Simulation summary

HfMo in #221 (treated as non-magnetic) was studied in r2SCAN, where its formation energy per atom equals 0.1 eV atom⁻¹.
ThNI in Pnma was studied in G0W0 with the Bethe-Salpeter equation (from r²SCAN), where its lowest direct exciton energy (G0W0+BSE) equals 4.25 eV and its theoretical exciton binding energy included in the optical gap equals 0.33 eV.
Within r2SCAN, MnTiN in #123 (remark: the magnetic order is undecided) is found to have a site magnetic moment (max.) of 3.71 μ_B, a saturation magnetization of 0.00 T, a magnitude of the spin polarization at the Fermi level of 0.00 % and an energy of the lowest non-ferromagnetic order relative to the ferromagnetic state of -106 meV per magnetic atom.
NiPdGe in P4/nmm was studied in r2SCAN, where its exothermicity of reaction with solid S equals 0.58 eV per S atom and its mass of S taken up in step 1 relative to initial sample mass equals 13.5 %.
LaMoN3 in Pna21 was studied in r2SCAN, where its shear elastic modulus equals 69 GPa and its modulus of elasticity equals 181 GPa.
Within r2SCAN, the (011) surface of MgZr3O4N2 in P1 is found to have a γ_surf of 1.5 J/m2.
Within r²SCAN+rVV10, LaYNi2Te5 in C2 is found to have a formation energy per atom of -1.0 eV atom⁻¹.
HfTi4Cu8Al3 in Pm-3m was studied in PBEsol, where its formation energy per atom equals -0.2 eV atom⁻¹.
The (110) surface of TiCo7 in Fm-3m was studied in r2SCAN, where its γ_surf equals 2.7 J/m2.
CeThO4 in #166 was studied in HSE06, where its theoretical energy band gap equals 3.5 eV.
KRuO3 in R-3 was studied in r2SCAN, where its shear elastic modulus equals 34 GPa and its modulus of elasticity equals 89 GPa.
CuHgO2 in #12 was studied in r²SCAN+U, where its bulk modulus B0 equals 63 GPa.
Within r2SCAN, a Sc2RhIr11Sn2B2(001) slab in #25 is found to have a γ_surf of 2.4 J/m2.
YMg3AsP2 in C2/m was studied in r²SCAN+rVV10, where its formation energy per atom equals -1.1 eV atom⁻¹.
Within r2SCAN, Ca3MnN3 in #63 is found to have a site magnetic moment (max.) of 1.56 μ_B, a saturation magnetization of 0.00 T and an energy of the lowest non-ferromagnetic order relative to the ferromagnetic state of -33 meV per magnetic atom.
Within r2SCAN, Ga2Si2O7 in #162 (treated as non-magnetic) is found to have a crystallographic density Dx of 3.90 g/cm^3 and an atomisation energy per atom of 5.71 eV atom⁻¹.
Within r2SCAN, MnFe2CoB4 in #6 is found to have a theoretical energy band gap of 0.0 eV.
Within r2SCAN, MgInZrN3 in P4mm is found to have a volume of 15 Å³ per atom.
a ScSnO2(01-12) slab in #166 was studied in r2SCAN, where its work function Φ equals 3.8 eV.
Within r2SCAN, ScTa6Ge in #51 is found to have a net spin moment of 0.0 μ_B/atom.
Within r2SCAN, Gd3O4 in #139 is found to have a net spin moment of 0.0 μ_B/atom.
Within r²SCAN+rVV10, NiHfSe4 in #194 is found to have a net spin moment of 0.0 μ_B/atom.
Within r2SCAN, bismuth sesquioxide in #40 is found to have a formation energy per atom of -1.2 eV atom⁻¹. Experimentally, Bi2O3 (P21/c) has a formation enthalpy of -573.9 kJ/mol.
Within r2SCAN, HfTaN3 in Pcca is found to have a formation energy per atom of -1.6 eV atom⁻¹.